DFT results

Ra2YbAmO6 (space group Fm-3m, No. 225) was studied in DFT (r2SCAN), where its energy above hull equals 0.0 meV/atom, its cohesive energy equals 5.47 eV/atom and its density equals 9.75 g/cm³. Within DFT (r2SCAN), MnRhSi (space group Pnma, No. 62) is found to have a formation energy of -0.72 eV per atom.